First-principles data

With r²SCAN, we obtain for La3Ga4Si6 [P-3m1] (remark: metallic, and in good metals electrons carry most of the heat) a bulk modulus divided by modulus of rigidity of 2.96, a longitudinal elastic wave velocity (v_l) of 4.62 km/s, a shear sound velocity of 2.23 km/s, a mean sound speed of 2.50 km/s, a θ_Debye of 267 K and a lower limit of lattice thermal conductivity of 0.65 W m-1 K-1.
Calculations on Sr₂SiSe₄ [Ama2] with r2SCAN+rVV10 shifted to the HSE06 gap yield an energy at which direct absorption first reaches 1 per micrometre of 3.95 eV, a theoretical offset of the absorption onset above the band gap of 0.52 eV, an energy at which direct absorption first reaches 10 per micrometre of 4.11 eV, a 589 nm absorption coefficient due to k-conserving transitions of 0.00 per μm and a theoretical maximum power conversion efficiency of a 0.5 μm thick solar cell from direct absorption of 0.1 %.